Simulation summary

HfSnS3Te in P3m1, substitutional phosphorus on the sulfur site (site 1 of 3), 1 of 12 replaced / SevenNet-0 (machine-learned potential) (remark: doubtful: it includes the strain energy of another functional's geometry) / substitution energy: 1.7 eV
A15 Nb3Ge, substitutional lithium on the niobium site, 1 of 24 replaced / hybrid DFT (HSE06) / substitution energy: 0.6 eV
zinc blende HgSe in F-43m, substitutional titanium on the mercury site, 1 of 16 replaced / SevenNet-0 (machine-learned potential) / substitution energy: -2.0 eV
LuBi2O4At in P4/mmm, substitutional magnesium on the bismuth site, 1 of 8 replaced / BEEF-vdW (remark: doubtful: it includes the strain energy of another functional's geometry) / substitution energy: -1.7 eV
ZrSnS2Se2 in Cm, Ta substituting for Sn (5-fold site), 1 in 4 / PET-OMat-S (machine-learned potential) / substitution energy: -1.9 eV
La3Ir2 in R-3, substitutional barium on the lanthanum site (14-fold site), 1 of 18 replaced / optB88-vdW (remark: doubtful: it includes the strain energy of another functional's geometry) / substitution energy: 0.9 eV
Hg2Zn3Se4Te in Cm, substitutional cadmium on the mercury site (site 2 of 2), 1 of 6 replaced / DFT (LDA) (remark: doubtful: it includes the strain energy of another functional's geometry) / substitution energy: -0.7 eV
Pd7ZnAs2Te2 in C2/m, Pt substituting for Pd (6-fold site), 1 in 28 / SG4 (remark: doubtful: it includes the strain energy of another functional's geometry) / substitution energy: 0.0 eV